DFT results

V_O near the a-SiO$_2$/a-InGaZnO$_4$ interface, model 2, 3.4 Å into the amorphous InGaZnO4 from interface 2 | TASK (remark: one site in one model; a metastable level in HSE06; the same calculation in HSE06 missed its lab check) | transition level above valence band of amorphous InGaZnO4 (+1/0): 1.23 eV
substitutional C on an O site with added F near the amorphous Al$_2$O$_3$/amorphous InGaZnO$_4$ interface, 6.3 Å into the amorphous InGaZnO4 from interface 2 | HISS (remark: one site in one model; includes a wider rearrangement of the stack; the same calculation in HSE06 missed its lab check) | transition level above valence band of amorphous InGaZnO4 (+4/+3): 1.94 eV
O-vacancy defect near the interface of an amorphous HfO$_2$ film on amorphous InGaZnO$_4$, 0.8 Å into the amorphous HfO2 from interface 1, at a site bonded to 1 Ga + 2 Hf + 1 Zn | TASK (remark: one site in one model; one charge is only metastable; a nearby site is lower; a lower state of another sort isn't counted; includes a wider rearrangement of the stack; not converged with the cell's size; a lower structure may be missing; the same calculation in HSE06 missed its lab check) | transition level above valence band of amorphous InGaZnO4 (+2/+1): 4.03 eV | transition level above valence band of amorphous InGaZnO4 (+2/0): 3.11 eV